Calculated properties

[RPBE on r2SCAN+rVV10 geometries] one Au atom on a free-standing 1H-MoSe₂ monolayer with an Se tetravacancy, two adjacent sites vacant in both the top and bottom faces (remark: the same calculation in r2SCAN+rVV10 missed its lab check): penetration transition-state energy vs. free atom = -0.82 eV, transition-state energy of through-layer migration, adatom on the pristine layer as reference = -0.50 eV
[HSE06+rVV10 on r2SCAN+rVV10 geometries] Ir adatom on porous free-standing graphene lacking one six-atom ring, with 6 in-plane O atoms taking the place of the rim atoms (remark: the same calculation in r2SCAN+rVV10 missed its lab check): penetration transition-state energy vs. free atom = -0.11 eV
[HSE06-D3(BJ) on r2SCAN+rVV10 geometries] isolated F atom on a free-standing pristine graphene sheet (remark: r2SCAN+rVV10 missed the one such barrier measured; bonds of the sheet break open; partly strain, at r2SCAN+rVV10's lattice constant): energy of the membrane-crossing transition state relative to the separated atom and sheet = 8.17 eV, energy at the through-sheet transition state with respect to half a F₂ molecule = 8.92 eV
[HSE06-D3(BJ) on r2SCAN+rVV10 geometries] one C atom on free-standing graphene with a divacancy rebuilt as three pentagons and three heptagons (remark: r2SCAN+rVV10 missed the one such barrier measured; bonds of the sheet break open; may not be converged; changing places with one of the sheet's atoms may be far easier; partly strain, at r2SCAN+rVV10's lattice constant): energy of the membrane-crossing transition state relative to the separated atom and sheet = -4.30 eV, relative energy of the penetration transition state, pristine-sheet adatom reference = -3.33 eV
[HSE06+rVV10 on r2SCAN+rVV10 geometries] isolated Cr adatom on free-standing 1H-phase monolayer MoS₂ with one S vacancy in the top surface, strained biaxially by +4% (tensile) (remark: the same calculation in r2SCAN+rVV10 missed its lab check; the top is a crossing of two electronic states): penetration transition-state energy vs. free atom = -0.15 eV, transition-state energy of through-layer migration, adatom on the pristine layer as reference = 1.73 eV
[RPBE-D3(0) on r2SCAN+rVV10 geometries] one Br atom on free-standing graphene with a four-atom hole (one C and its three neighbours) whose 6 rim atoms each carry one H (remark: r2SCAN+rVV10 missed the one such barrier measured; partly strain, at r2SCAN+rVV10's lattice constant): energy of the membrane-crossing transition state relative to the separated atom and sheet = 0.71 eV, energy at the through-sheet transition state with respect to half a Br₂ molecule = 1.83 eV, relative energy of the penetration transition state, pristine-sheet adatom reference = 1.52 eV
[HSE06+rVV10 on r2SCAN+rVV10 geometries] lone hafnium adatom on suspended monolayer 1H-WSe₂ with one W vacancy and its entire first Se coordination shell of six atoms also vacant (remark: the same calculation in r2SCAN+rVV10 missed its lab check; may not be converged; includes a lasting relaxation of the sheet; the empty opening is metastable): penetration transition-state energy vs. free atom = -8.93 eV, transition-state energy of through-layer migration, adatom on the pristine layer as reference = -7.28 eV
[HSE06+rVV10 on r2SCAN+rVV10 geometries] Ti on free-standing pristine 1L 1H-WSe₂ under +2% biaxial strain (tensile) (remark: the same calculation in r2SCAN+rVV10 missed its lab check): penetration transition-state energy vs. free atom = -0.89 eV
[r2SCAN+rVV10] one Fe atom on free-standing graphene with a four-atom hole (one C and its three neighbours) whose 6 rim atoms each carry one H (remark: this method missed its lab check): penetration transition-state energy vs. free atom = -1.13 eV, transition-state energy of through-layer migration, adatom on the pristine layer as reference = -0.47 eV
[rev-vdW-DF2 on r2SCAN+rVV10 geometries] one Si atom on free-standing graphene with a hole left by removing the six carbons of one ring (remark: r2SCAN+rVV10 missed the one such barrier measured; the top is no saddle, but the path's highest minimum; partly strain, at r2SCAN+rVV10's lattice constant): energy of the membrane-crossing transition state relative to the separated atom and sheet = -7.33 eV, relative energy of the penetration transition state, pristine-sheet adatom reference = -6.64 eV
[rev-vdW-DF2 on r2SCAN+rVV10 geometries] lone vanadium adatom on suspended monolayer 1H-MoSe₂ with one Mo vacancy and its entire first Se coordination shell of six atoms also vacant (remark: the same calculation in r2SCAN+rVV10 missed its lab check; the top is a crossing of two electronic states; includes a lasting relaxation of the sheet; the empty opening is metastable): penetration transition-state energy vs. free atom = -6.00 eV, transition-state energy of through-layer migration, adatom on the pristine layer as reference = -3.84 eV
[RPBE on r2SCAN+rVV10 geometries] Nb adatom on a free-standing 1T-TiS₂ monolayer containing a single top-layer S vacancy (remark: the same calculation in r2SCAN+rVV10 missed its lab check): penetration transition-state energy vs. free atom = -3.76 eV, transition-state energy of through-layer migration, adatom on the pristine layer as reference = 1.66 eV
[r2SCAN+rVV10] one B atom on free-standing monolayer h-BN with a 21.8° tilt boundary of pentagons and heptagons, with B-B bonds, relaxed defect has inequivalent sides, one taken as the top (remark: r2SCAN+rVV10 missed the one such barrier measured; bonds of the sheet break open; the top is no saddle, but the path's highest minimum; changing places with one of the sheet's atoms may be far easier): energy of the membrane-crossing transition state relative to the separated atom and sheet = -2.14 eV, relative energy of the penetration transition state, pristine-sheet adatom reference = -1.51 eV
[rev-vdW-DF2 on r2SCAN+rVV10 geometries] one Zr atom on free-standing graphene with a divacancy rebuilt as three pentagons and three heptagons (remark: the same calculation in r2SCAN+rVV10 missed its lab check): penetration transition-state energy vs. free atom = -0.33 eV, transition-state energy of through-layer migration, adatom on the pristine layer as reference = 1.83 eV
[rev-vdW-DF2 on r2SCAN+rVV10 geometries] one Br atom on suspended monolayer h-BN containing a six-atom single-ring pore edged by 6 atoms, each terminated with one H (remark: r2SCAN+rVV10 missed the one such barrier measured; partly strain, at r2SCAN+rVV10's lattice constant): energy of the membrane-crossing transition state relative to the separated atom and sheet = 0.54 eV, energy at the through-sheet transition state with respect to half a Br₂ molecule = 1.77 eV, relative energy of the penetration transition state, pristine-sheet adatom reference = 1.12 eV
[rev-vdW-DF2 on r2SCAN+rVV10 geometries] Zr adatom on a free-standing 1T-TiS₂ monolayer containing a single top-layer S vacancy (remark: the same calculation in r2SCAN+rVV10 missed its lab check; the atom pulls one of the sheet's from its place): penetration transition-state energy vs. free atom = -5.54 eV, transition-state energy of through-layer migration, adatom on the pristine layer as reference = 1.36 eV
[rev-vdW-DF2 on r2SCAN+rVV10 geometries] Cr on free-standing pristine 1L 1H-WSe₂ under +4% biaxial strain (tensile) (remark: the same calculation in r2SCAN+rVV10 missed its lab check; the top is a crossing of two electronic states): penetration transition-state energy vs. free atom = -0.55 eV